- EuPdIn₄ (Cmcm, orthorhombic): r²SCAN 11 component of the elastic stiffness tensor in Voigt notation 104 GPa, 12 component of the elastic stiffness tensor in Voigt notation 34.5 GPa, 13 component of the elastic stiffness tensor in Voigt notation 53.2 GPa, 22 component of the elastic stiffness tensor in Voigt notation 110 GPa, 23 component of the elastic stiffness tensor in Voigt notation 42.7 GPa, 33 component of the elastic stiffness tensor in Voigt notation 76.2 GPa
- ZnNiSi₂O₆ (C2/c, monoclinic): r²SCAN+U hole eff. mass (2° from c) 2.9 mₑ, effective hole mass parallel to b 9.3 mₑ, hole effective mass mh* at 2° from the (100) normal 38 mₑ
- La₄Mg₃ (I4/mmm, tetragonal): r²SCAN closest Mg–Mg contact distance 3.10 Å, dNN(La–Mg) 3.50 Å
- Ca₂Pd₃AgSn₄ (P4̄m2, tetragonal): r²SCAN Ca 3d PDOS at EF (states/eV/Ca atom) 0.37, Pd 4d PDOS at EF (states/eV/Pd atom) 0.23, Ag 4d PDOS at EF (states/eV/Ag atom) 0.084, Sn 5s PDOS at EF (states/eV/Sn atom) 0.055, Sn 5p PDOS at EF (states/eV/Sn atom) 0.53
- Ti₂Ir₆B (P4/mmm, tetragonal): r²SCAN ΔEf -0.7 eV per atom
- Mg6ZnVO8 (P4/mmm): r²SCAN+U mh (∥ ab) 3.8 mₑ
- Na₂Lu(CO₃)(PO₄) (P2₁/m, monoclinic): r²SCAN average electron effective mass 0.58 mₑ
- Pb₃Ho₂Sn₃S₁₂ (Pmc2₁, orthorhombic): r²SCAN hole effective mass along c 0.84 mₑ, hole effective mass along [100] 0.97 mₑ, effective hole mass parallel to b 14 mₑ
- Tl₂PO₃ (Pbca, orthorhombic): r²SCAN 2p-projected electron count per O site in the occupied bands 5.0, VBM-referenced center of mass of the occupied O 2p partial DOS -3.30 eV
- MnZrV₂O₆ (P1, triclinic): r²SCAN average manganese spin moment with its induced spin polarisation included 4.88 μ_B
- Cu2Au4Al3 (C2/c): r²SCAN theoretical band gap 0.0 eV
- Ta6CoSn2 (P-62m): r²SCAN average partial charge on tantalum by Bader partitioning 0.62 e, average partial charge on cobalt by Bader partitioning -1.54 e, average partial charge on tin by Bader partitioning -1.10 e